## potassium thallium indium chloride (K$_{2}$Tl$_{3}$InCl$_{6}$) (C2)
r2SCAN results
ΔE$_{f}$: -1.5 eV per atom